compound, symmetry, case, experiment, theory, result
Ba2AgAuSb2, P-6m2, -, -, r2SCAN meta-GGA, calculated density 7.219 g cm⁻³; average nearest-neighbour interatomic distance 3.070 Å; lattice parameter along the a axis 4.827 Å; unit-cell edge length c 9.381 Å; mean bond length between the Sb site and its 3 nearest neighbours 2.787 Å
NiP2, Pnnm, -, "NiP2 (C2/c): formation enthalpy -129.3 kJ/mol, or -0.4467 eV/atom (298 K, relative to white phosphorus)", r2SCAN meta-GGA, formation enthalpy -0.4 eV per atom
In2Ga2AlN5, R3m, -, -, BEEF-vdW, electron effective mass 0.08 m0
PbB₂SiO₆, R3̄, on the lattice of PbB2GeO6, -, DD-r2SCANH, calculated E_gap 6.9 eV